Simulation summary

Crystal	Case	Method	Remark	Result
HCO adsorbed on Mo(110) precovered with 6.2 I per nm²	1.12 nm² cell	rev-vdW-DF2	this method missed its lab check on clean surfaces	formation energy taking CH4(g), H2O(g) and H2(g) as reference states 0.93 eV; shift in adsorption energy vs. the clean surface (positive if weaker) 0.74 eV
V_O near the a-Al2O3/β-Ga2O3(-201) interface	3.3 Å into the β-Ga2O3 from interface 1, at a site bonded to 3 Ga, Fermi level at the VBM of β-Ga2O3, against O2 molecules	r2SCAN meta-GGA	one site in one model; not checked against measurements	ΔHf (q = +2) 0.66 eV; ΔHf (q = +1) 2.93 eV; ΔHf (q = 0) 4.92 eV
CH3CNCH2 on the (101) face of Al/Cu-terminated θ-CuAl2	-	r²SCAN+rVV10//rev-vdW-DF2	the same calculation in rev-vdW-DF2 missed its lab check	formation energy taking CH4(g), NH3(g) and H2(g) as reference states 3.46 eV
F on O's site in amorphous In-Ga-Zn oxide (In:Ga:Zn = 10:1:1)	at an O site originally bonded to Ga at 1.83 Å, Zn at 1.94 Å, In at 2.13 Å, Fermi level at the conduction band minimum, against ½F2 and ½O2	HSE06 (relaxed in HSE06)	a learned potential made the glass; not checked against measurements; one site in one model; may include the glass's own relaxation; includes a lasting rearrangement of the glass; the glass itself moved as HSE06 relaxed it	charged-state formation energy (q = +1) -1.72 eV
Co(CO) adsorbed on (110)-oriented, Al/Co-terminated CoAl after prior adsorption of 5.5 AlCl per nm²	supercell area of 0.91 nm²	optB88-vdW//rev-vdW-DF2	the same calculation in rev-vdW-DF2 missed its lab check on clean surfaces	reaction energy to form it from solid cobalt and gaseous CH4, H2O and H2 1.03 eV; shift in adsorption energy vs. the clean surface (positive if weaker) -0.81 eV
interstitial O near the a-Al2O3/a-InGaZnO4 interface	0.5 Å into the amorphous InGaZnO4 from interface 2, bonded to 1 O + 1 Zn at charge +2, bonded to 1 Al + 2 In + 1 Zn at charge -2, Fermi level at the VBM of amorphous InGaZnO4, against O2 molecules	HSE06 hybrid DFT	one site in one model; not checked against measurements	ΔHf (q = +1) -0.61 eV; ΔHf (q = 0) 1.00 eV
interstitial O near the interface of amorphous ZrO2 on amorphous Al2O3	0.9 Å into the amorphous Al2O3 from interface 1, bonded to 2 Al + 1 Zr at charge +2, bonded to 3 Al at charge -2, Fermi level at the VBM of amorphous ZrO2, against O2 molecules	HSE06 hybrid DFT	one site in one model; not converged with the cell's size; its depth differs with its charge; not checked against measurements	ΔHf (q = -2) 4.68 eV
La-for-Si substitution in the near-interface region of SiO2 on polar-oriented 4H-SiC	3.0 Å into the amorphous SiO2 from interface 2, the C face, (000-1), of 4H-SiC against SiO2, at a site bonded to 1 C + 3 O, Fermi level at the VBM of 4H-SiC, against double hcp La and Si	HISS	one site in one model; includes a wider rearrangement of the stack; a hybrid's energy for a metal is a doubtful reference; not checked against measurements	ΔHf (q = -1) 4.04 eV
atomic hydrogen on the aluminum/rhodium-terminated RhAl(110) surface precovered with phosphorus at 7.9 atoms/nm²	supercell area of 1.01 nm²	r²SCAN+rVV10//rev-vdW-DF2	the same calculation in rev-vdW-DF2 missed its lab check on clean surfaces; the surface itself rearranges; the layer rearranges into a lower form than its reference; the search may have missed a lower arrangement of the layer	formation energy referenced to gas-phase H2 -0.08 eV; shift in adsorption energy vs. the clean surface (positive if weaker) 0.53 eV
CH2C(O)CHCCH surface species on a NiAl(100) slab with aluminum termination	-	RPBE//rev-vdW-DF2	the same calculation in rev-vdW-DF2 missed its lab check	formation energy taking CH4(g), H2O(g) and H2(g) as reference states 5.12 eV
one added water molecule, intact or split into two hydroxyls, in amorphous In-Ga oxide (In:Ga = 2:1)	mean over void-neighbouring sites, Fermi level at the conduction band minimum, with gaseous water as reference	HSE06 hybrid DFT	a learned potential made the glass; not checked against measurements, and a related check on crystals missed; without dispersion	E_form, q = 0, as two hydroxyl groups -0.86 eV; formation energy of the undissociated molecule at charge 0 -0.25 eV
CH2CHCHC adsorbed on Al/Cu-terminated η2-CuAl(001) (axes b < c < a)	-	optB88-vdW//rev-vdW-DF2	the same calculation in rev-vdW-DF2 missed its lab check	formation energy relative to CH4(g) and H2(g) 4.43 eV
HCO adsorbate on the Ru(0001) slab with a pre-existing adlayer of 1.3 Cp rings/nm²	supercell area of 1.59 nm²	r²SCAN+rVV10//rev-vdW-DF2	the same calculation in rev-vdW-DF2 missed its lab check on clean surfaces; an adsorbed state may be short-lived	formation energy taking CH4(g), H2O(g) and H2(g) as reference states 1.24 eV
W(cyclo[CCHCHCHCHCH]) adsorbed on Si-terminated tetragonal WSi2(112) precovered with 14.5 Si per nm²	1.24 nm² cell	rev-vdW-DF2	this method missed its lab check on clean surfaces; the surface itself rearranges; the layer rearranges into a higher form than its reference, and a lower one may exist; the search may have missed a lower arrangement of the layer	formation energy referenced to solid W and gas-phase CH4 and H2 6.26 eV; shift in adsorption energy vs. the clean surface (positive if weaker) 0.92 eV
interstitial H near the interface of GeO2 on Ge(001)	1.9 Å into the amorphous GeO2 from interface 2, bonded to 1 O at charge +1, bonded to 1 Ge at charge -1, Fermi level at the VBM of Ge, against H2 molecules	r2SCAN meta-GGA	one site in one model; not checked against measurements	ΔHf (q = +1) -0.19 eV
CH3C(O)2CHCO adsorbed on Ir(100)	-	rev-vdW-DF2	this method missed its lab check	formation energy taking CH4(g), H2O(g) and H2(g) as reference states 3.83 eV
adsorbed HfCp(N(CH3)2)2 on the Hf–N-terminated (100) surface of HfN	-	RPBE//rev-vdW-DF2	the same calculation in rev-vdW-DF2 missed its lab check	reaction energy to form it from solid hafnium and gaseous CH4, NH3 and H2 9.22 eV
Cl_i defect in amorphous In-Ga-Zn oxide, cation ratio In:Ga:Zn = 5:1:6	mean over sites, Fermi level at the conduction band minimum, against ½Cl2	r2SCAN meta-GGA	a learned potential made the glass; not checked against measurements	charged-state formation energy (q = -1) -0.68 eV
interstitial H near the interface of SiO2 on Si0.75Ge0.25(110) strained to Si	0.2 Å into the Si0.75Ge0.25 from interface 1, bonded to 1 Si at charge +1, bonded to 1 Si at charge -1, Fermi level at the VBM of Si0.75Ge0.25, against H2 molecules	r2SCAN meta-GGA	one site in one model; its rebonding leaves an atom further out short of a bond; not checked against measurements	ΔHf (q = 0) 1.41 eV
Si-site vacancy close to the interface of a ZrO2/SiO2 bilayer on Si(001)	depth 1.7 Å into Si measured from interface 1, the upper Si(001) face facing SiO2, site bonded to 4 Si, Fermi energy at the Si VBM, μ_Si referenced to Si	r2SCAN meta-GGA	one site in one model; a nearby site is lower; a lower state of another sort isn't counted; the defect moves or rebonds away from this site; includes a wider rearrangement of the stack; not checked against measurements	ΔHf (q = +1) 3.34 eV
CCHCHC adsorbed on Rh(211) precovered with 16.9 O per nm²	1.07 nm² cell	rev-vdW-DF2	this method missed its lab check on clean surfaces; the surface itself rearranges; the layer rearranges into a higher form than its reference, and a lower one may exist; an adsorbed state may be short-lived; the layer has a lower arrangement that the search missed; may include a further rebuilding of the surface; the layer is metastable	formation energy relative to CH4(g) and H2(g) 5.81 eV; shift in adsorption energy vs. the clean surface (positive if weaker) 2.12 eV
dmap adsorbed on Al-terminated Ni2Al3(10-11)	dmap: 1-dimethylamino-2-propoxide	r²SCAN+rVV10//rev-vdW-DF2	the same calculation in rev-vdW-DF2 missed its lab check	E_form using CH4, H2O, NH3 and H2 gases as references 2.32 eV
Al(CH3CH(CH2)CH3) adsorbed on Al-terminated D023-ZrAl3(110)	-	optB88-vdW//rev-vdW-DF2	the same calculation in rev-vdW-DF2 missed its lab check	formation energy referenced to solid Al and gas-phase CH4 and H2 1.88 eV
a Ga vacancy near the interface of SiO2 on the polar faces of GaN	3.9 Å into the GaN from interface 2, the N face, (000-1), of GaN against SiO2, at a site bonded to 4 N, Fermi level at the VBM of GaN, against α-Ga	r2SCAN meta-GGA	one site in one model; the defect moves or rebonds away from this site; not converged with the cell's size; not checked against measurements	ΔHf (q = +2) 6.75 eV
Al vacancy near the interface of Si3N4 on the polar faces of Al0.25Ga0.75N	5.8 Å into the Al0.25Ga0.75N from interface 1, the metal face, (0001), of Al0.25Ga0.75N against Si3N4, at a site bonded to 4 N, Fermi level at the VBM of Al0.25Ga0.75N, against fcc Al	r2SCAN meta-GGA	one site in one model; the defect moves or rebonds away from this site; not checked against measurements	ΔHf (q = +3) 8.32 eV; ΔHf (q = +2) 8.88 eV; ΔHf (q = +1) 9.30 eV
Cl_i defect in amorphous In-Ga-Zn oxide, cation ratio In:Ga:Zn = 5:1:3	mean over sites, Fermi level at the conduction band minimum, against ½Cl2	r2SCAN meta-GGA	a learned potential made the glass; not checked against measurements	charged-state formation energy (q = -1) -0.57 eV
an O vacancy near the interface of Al2O3 on As-terminated In0.5Ga0.5As(001)	3.6 Å into the amorphous Al2O3 from interface 2, the lower As-terminated (001) face of In0.5Ga0.5As against Al2O3, at a site bonded to 3 Al, Fermi level at the VBM of In0.5Ga0.5As, against O2 molecules	HISS	one site in one model; includes a wider rearrangement of the stack; not converged with the cell's size; not checked against measurements	ΔHf (q = 0) 6.93 eV
interstitial F near the interface of amorphous Al2O3 on amorphous InGaZn4O7	7.0 Å into the amorphous InGaZn4O7 from interface 1, bonded to 1 In + 1 Zn at charge +1, bonded to 1 In + 1 Zn at charge -1, Fermi level at the VBM of amorphous InGaZn4O7, against F2 molecules	HISS	one site in one model; not checked against measurements	ΔHf (q = +1) -4.22 eV; ΔHf (q = 0) -1.99 eV; ΔHf (q = -1) -0.69 eV
adsorbed Mo(PF3)5 on β-phase Mo2N(001) with a mixed Mo–N termination	-	optB88-vdW//rev-vdW-DF2	the same calculation in rev-vdW-DF2 missed its lab check; some starts fell apart, so it may be short-lived	reaction energy to form it from solid molybdenum and gaseous HF, PH3 and H2 -12.60 eV
interstitial O near the interface of amorphous HfO2 on amorphous InGa3Zn2O8	5.9 Å into the amorphous InGa3Zn2O8 from interface 1, bonded to 1 Ga + 1 O + 1 Zn at charge 0, bonded to 3 Ga at charge -2, Fermi level at the VBM of amorphous InGa3Zn2O8, against O2 molecules	HISS	one site in one model; the defect moves or rebonds away from this site; its depth differs with its charge; not checked against measurements	ΔHf (q = -1) 4.19 eV
Cl_i in a-InGaZnO4 (quench rate 270 K/ps)	site where it sits as a chloride ion in charge state -1, Cl bonded to two In atoms at 2.53 and 2.71 Å, EF at the CBM, relative to ½Cl2	HSE06 hybrid DFT	a learned potential made the glass; not checked against measurements; one site in one model	charged-state formation energy (q = -1) -1.76 eV
SiHCl2(ads) on Mo3Si(110) with Si termination and a precoverage of 8.9 Si/nm²	supercell area of 1.35 nm²	optB88-vdW//rev-vdW-DF2	the same calculation in rev-vdW-DF2 missed its lab check on clean surfaces	formation energy taking HCl(g), SiH4(g) and H2(g) as reference states -2.57 eV; shift in adsorption energy vs. the clean surface (positive if weaker) 0.27 eV